Formula & Symmetry & Method & Result \\
\hline
Cs$_3$Cu$_2$MnBr$_8$ & No. 164 & r2SCAN+U+rVV10 & mean Cs Bader volume 38.8 Å^3; mean Cu Bader volume 15.1 Å^3; mean Mn Bader volume 12.0 Å^3; mean Br Bader volume 38.7 Å^3 \\
CoO$_2$ & No. 8 & r2SCAN+U+rVV10 & ΔE$_{hull}$ 200 meV atom⁻¹; theoretical density 5.10 g/cm³ \\
LaAg$_2$Al$_4$Si & No. 129 & r2SCAN meta-GGA & imaginary part of the interband dielectric function at 0.5 eV 51; imaginary part of the interband dielectric function at 0.75 eV 40; imaginary part of the interband dielectric function at 1 eV 30; imaginary part of the interband dielectric function at 1.25 eV 26; imaginary part of the interband dielectric function at 1.5 eV 23; imaginary part of the interband dielectric function at 2 eV 21 \\
La$_2$Zn$_2$Si$_3$ & No. 63 & r2SCAN meta-GGA & real part of the dielectric function at 633 nm -2.0; imaginary relative permittivity (2nk) at 633 nm 19 \\
Li2CuPuCl8 & P-1 & r2SCAN+U+rVV10 & ΔE$_{hull}$ 61 meV atom⁻¹; theoretical density 3.66 g/cm³; ΔH$_f$ (incl. SOC) -1.686 eV per atom \\
Cs$_2$PdBr$_2$Cl$_2$ & No. 65 & r2SCAN+rVV10 & average electron effective mass 1.20 m_e \\
Zr$_2$Cr$_3$Mn & No. 12 & r2SCAN meta-GGA & incompressibility 93 GPa \\
SrAg$_2$Zn$_2$ & No. 139 & r2SCAN meta-GGA & N_4d(E$_F$) of Sr in states/(eV·Sr atom) 0.72; N_4d(E$_F$) of Ag in states/(eV·Ag atom) 0.036; N_3d(E$_F$) of Zn in states/(eV·Zn atom) 0.004 \\